Calculated properties

ZnHfN₂ (No. 141) | RS-DDH | calculated min. direct gap: 2.591 eV | median optical excitation energy: 6.243 eV
In₂LaPt (No. 63), on the lattice of Mg2LaPt | HSE06 | calculated bandgap energy: 0.00 eV
Sc₄PdNi₃ (No. 166), -3% biaxial strain in the (0001) plane | PBEsol | volume: 15.4 A^3/atom
Hf₂InTe₄ (No. 10) | r2SCAN | lattice parameter along the a axis: 6.936 Å | length of lattice vector b: 3.995 Å | c-axis lattice parameter: 8.559 Å | mass density: 6.878 g/cm3 | average nearest-neighbor distance: 2.963 Å | β angle of the conventional unit cell: 91.21 °
hexagonal Mn₃Ga, at 4 GPa | r2SCAN (remark: not the ground state) | magnetic moment per atom: 2.56 Bohr magnetons per atom; vs lab value: Mn3Ga (Ni3Sn type (D0_19), P63/mmc) at ambient pressure: saturation moment per atom 0.015 μB (0 K, from saturation magnetization)
C₁₉H₁₄F₆N₂ (No. 2), at 1.5 GPa | optB88-vdW (remark: doubtful) | orientationally averaged effective hole mass (harmonic average): 4.096 m₀
AsSI (P-1) | MN15 | calculated min. direct gap: 3.521 eV
Y3RuTl3Ge2 (P-62m) | PET-MAD-S 1.6 (machine-learned potential) | B_0: 76 GPa
YNi₄Si₆ (No. 121) | r2SCAN | mass density: 5.312 g/cm3 | average nearest-neighbor distance: 2.299 Å | lattice parameter along the a axis: 6.062 Å | c-axis lattice parameter: 8.374 Å | mean distance d_avg of the 8 nearest atoms from the Ni site: 2.404 Å
delafossite copper aluminum dioxide (No. 166), +1% uniaxial strain along [1-100] | HSE06 | average Poisson strain: -0.180 %
Ti₂CoPt₂CuAl₂ (No. 115) | PET-OMat-S (machine-learned potential) (remark: not the ground state) | formation energy from the elements: -0.73 eV per atom
B2Al2P3Sb (Cm) | HSE06 | calculated bandgap energy: 1.10 eV
CaCuBi (No. 62) | BLYP (remark: doubtful: it includes the strain energy of another functional's geometry) | energy difference ΔE with respect to the P63/mmc phase: 34.65 meV/atom
Pt₁₆BiP (No. 12) | LDA (remark: doubtful: it includes the strain energy of another functional's geometry) | formation energy from the elements: 0.03 eV per atom
Na₃CrH₆ (No. 12) | GAM | formation energy from the elements: -0.02 eV per atom
SNF (No. 114), at 3 GPa | r2SCAN+D3(BJ) | volume: 12.6 A^3/atom